Simulation summary

| formula | case | functional | remark | integrated s spin density within the atom's PAW sphere [electrons] | p-projected spin density integrated over the atomic PAW sphere [electrons] |
|---|---|---|---|---|---|
| amorphous InGaZnO4 of low density (5.24 g/cm³) | O atom (neighbours Ga at 1.89 Å (which has 3 O), Zn at 1.99 Å (4 O), In at 2.16 Å (6 O), In at 2.39 Å (5 O); 3.27 Å from the defect) at an O vacancy (charge +1; the missing O was bonded to 1 In, 1 Ga and 1 Zn; nearest metals Ga at 1.7 Å, In at 2.2 Å, Zn at 3.0 Å, Zn at 3.4 Å and Zn at 3.8 Å) | HSE06 on r2SCAN geometries | a learned potential made the glass; this form is never the stable one in HSE06 | 0.004 | 0.052 |